Calculated properties

(110)-oriented FeIrCo<sub>4</sub> surface (Pmmm), 6.2 Å thick film; HSEsol (remark: not the ground state); magnetic moment 1.93 μB per atom
Ge3N4 (P31c), Ta substituting for Ge (site 2 of 2), 1 in 12; HSE06 (remark: doubtful: it includes the strain energy of another functional's geometry); substitutional energy 0.38 eV
TlCrVI<sub>6</sub> (P312); r²SCAN (remark: doubtful: it includes the strain energy of another functional's geometry); E<sub>form</sub> -0.87 eV atom⁻¹
(101)-oriented BaCaPt surface (P4/nmm), 12.2 Å thick film; PBEsol; work function Φ 3.09 eV
orthorhombic Cu<sub>3</sub>AsS<sub>4</sub>, point defect Co<sub>As</sub>, 1 of 4 replaced; HSE06; substitutional energy 1.04 eV
D019 Co<sub>3</sub>Pt; r²SCAN; density of states within about 0.4 eV of the Fermi energy 0.638 states/eV per atom; spin polarization ratio near the Fermi energy -59.75 %; maximum local spin moment 2.023 μB
Hf<sub>2</sub>Co<sub>3</sub>NiSi<sub>4</sub> (P-4m2), point defect Mo<sub>Hf</sub>, 1 of 8 replaced; PBEsol; density of states within about 0.4 eV of the Fermi energy 0.586 states/eV per atom; spin polarization ratio near the Fermi energy 0.66 %; maximum local spin moment 0.398 μB
La3Pt3Ni (Imm2), (100) surface, 10.1 Å film; HSE06; density of states within about 0.2 eV of the Fermi energy 0.449 states/eV per atom
Hg<sub>3</sub>Zn<sub>3</sub>Se<sub>3</sub>STe<sub>2</sub> (Cm); r²SCAN; E<sub>form</sub> -0.45 eV atom⁻¹
TiSnPtS<sub>6</sub> (Cm), sheet, layer count 2; r2SCAN+rVV10; cleavage energy 0.33 J/m2
(010)-oriented Pb<sub>2</sub>SnSSe<sub>2</sub> surface (Imm2), 12.0 Å thick film; MS-PBEl; calculated min. direct gap 1.181 eV
Si7C5Ge2 (I-4m2); r²SCAN; lattice parameter a 3.242 angstrom; unit cell dimension c 33.87 angstrom
FeIrB, (100) film, ~8 Å thick, indexed on the ordered crystal's axes, outermost Fe replaced by Co; r²SCAN; work function Φ 4.98 eV
SnGe<sub>3</sub> (C2); r²SCAN; E<sub>form</sub> 0.04 eV atom⁻¹
NiAgCu6 (Pm); PBEsol; density of states within about 0.4 eV of the Fermi energy 0.444 states/eV per atom
(010)-oriented orthorhombic europium trifluoride surface, 10.5 Å thick film; PET-OMat-S (machine-learned potential); E<sub>surf</sub> 0.33 J/m2
(10-10)-oriented Au<sub>5</sub>Cu surface (P-62m), 12.7 Å thick film; r²SCAN; calculated energy gap 0.00 eV
(010)-oriented IrPtGe<sub>2</sub> surface (P2<sub>1</sub>/m), 5.5 Å thick film; v2-sregTM; calculated energy gap 0.00 eV
TaMo<sub>2</sub>C, (11-20) film, ~8 Å thick, indexed on the ordered crystal's axes, outermost Mo replaced by Cr; r²SCAN (remark: doubtful: this method may have relaxed the cell to another structure than the given one); magnetic moment 0.60 μB per atom
(100)-oriented Zr<sub>6</sub>MoAg surface (C2/m), 9.3 Å thick film; PBEsol; work function Φ 3.97 eV
ThNAt (P4/nmm), point defect H<sub>i</sub><sup>0</sup>, 24-atom host supercell; rVV10 (remark: doubtful: two programs disagree under rVV10); maximum local spin moment 0.488 μB
(100)-oriented Y<sub>3</sub>Ag<sub>8</sub> surface (C2/m), 9.1 Å thick film; HISS; calculated energy gap 0.00 eV
Zr4RuRh (P4/mmm), neutral Zr-on-Rh antisite, 24-atom cell; MS1; density of states within about 0.4 eV of the Fermi energy 0.958 states/eV per atom
(11-20)-oriented Mn<sub>4</sub>AuC<sub>2</sub>As surface (P-6m2), 7.4 Å thick film; PBEsol; magnetic moment 1.11 μB per atom
Au4AlP10 (R3m), neutral Al-on-Au antisite (4-fold site), 30-atom cell; PBEsol; density of states within about 0.4 eV of the Fermi energy 0.154 states/eV per atom
Mo<sub>3</sub>As<sub>2</sub>P (R32); LDA; density of states within about 0.4 eV of the Fermi energy 0.464 states/eV per atom
HfTiIr<sub>4</sub>Zn<sub>2</sub> (P4/mmm); vdW-DF2 (remark: doubtful: the average over energy may be far from the value at the Fermi level itself, and can even change the other way); density of states within about 0.4 eV of the Fermi energy 0.222 states/eV per atom
Cu2ZnSnS4 (I-4), Ta substituting for Zn, 1 in 5; optB86b-vdW (remark: doubtful: it includes the strain energy of another functional's geometry); substitutional energy 1.31 eV
(001)-oriented KTlCl<sub>4</sub> surface (I4<sub>1</sub>/a), 15.1 Å thick film; HSE12s; EA 4.73 eV
Ag<sub>6</sub>SbAsO<sub>8</sub> (P23); LDA; density of states within about 0.4 eV of the Fermi energy 0.376 states/eV per atom
(101)-oriented Ta<sub>4</sub>NbW<sub>5</sub> surface (P4/mmm), 9.4 Å thick film; HSE06 (remark: doubtful: it includes the strain energy of another functional's geometry); E<sub>surf</sub> 3.66 J/m2
(101)-oriented WPt<sub>5</sub>Cu<sub>4</sub> surface (P4/mmm), 10.9 Å thick film; r2SCAN+SOC; work function Φ 5.00 eV